Computed values

1. InAl3BAs5 [R3m], +0.75% shear strain between [11-20] and [1-100]: mBEEF calculated band gap 0.00 eV
2. RbCaSbBr₆ [P312]: PBEsol0 calculated band gap 4.53 eV
3. chalcopyrite cadmium silicon diarsenide [I4̄2d]: SevenNet-l3i5 (machine-learned potential) mean atomic volume 24.8 Å^3/atom
4. RuCoNiCu₂Al₅ [Amm2], uniaxial strain ∥ [001]: -1.2%: PBEsol lattice constant a 2.996 Å, lattice parameter b 4.071 Å, c-axis length 20.17 Å, density ρ 6.488 g/cm3, average nearest-neighbor distance ⟨dNN⟩ 2.493 Å, d_min(Co–first shell) 2.434 Å